Computed values

activated complex for hydrogen diffusion into the (100) face of molybdenum, the most weakly bound atom of an adsorbed layer of 15.1 H atoms/nm² (12 per cell), with the others left on the surface, between its most stable site on the surface and that up to 2.15 Å deep / rev-vdW-DF2 / height of H above the clean surface's top atoms -0.32 Å / distance from H to the nearest H 1.67 Å / distance from H to the nearest Mo 1.76 Å / distance from H to the nearest other H of the layer 1.67 Å / Bader charge of H -0.42 e
the transition state for diffusion of H into the Si-terminated PtSi(011) surface, axes b < a < c, the most weakly bound atom of an adsorbed layer of 10.1 H atoms/nm² (8 per cell), with the others left on the surface, between its most stable site on the surface and that up to 2.37 Å deep / rev-vdW-DF2 / height of H above the clean surface's top atoms -1.72 Å / distance from H to the nearest Pt 1.70 Å / distance from H to the nearest other H of the layer 3.54 Å / Bader charge of H -0.01 e
activated complex for hydrogen diffusion into the (10-10) face of ruthenium, the most weakly bound atom of an adsorbed layer of 14.4 H atoms/nm² (10 per cell), with the others left on the surface, between its most stable site up to 2.15 Å deep and that 2.15 to 4.3 Å deep / rev-vdW-DF2 / height of H above the clean surface's top atoms -2.42 Å / distance from H to the nearest Ru 1.66 Å / distance from H to the nearest other H of the layer 3.57 Å / Bader charge of H -0.19 e
H in a subsurface interstitial site below the Si-terminated (021) surface of C49-TiSi2, axes a < c < b, the most weakly bound atom of an adsorbed layer of 9.8 H atoms/nm² (8 per cell), with the others left on the surface, most stable site 2.37 to 4.73 Å deep / rev-vdW-DF2 (remark: the real surface would probably be partly covered by its own adatoms; metastable, as a structure with another adatom moved lies lower) / height of H above the clean surface's top atoms -3.81 Å / distance from H to the nearest Si 1.75 Å / distance from H to the nearest Ti 1.91 Å / distance from H to the nearest other H of the layer 4.23 Å / Bader charge of H -0.61 e
subsurface interstitial H under the W(100) surface, 1.2 H atoms/nm², most stable site 2.15 to 4.3 Å deep / rev-vdW-DF2 / height of H above the clean surface's top atoms -3.79 Å / distance from H to the nearest W 1.84 Å / Bader charge of H -0.51 e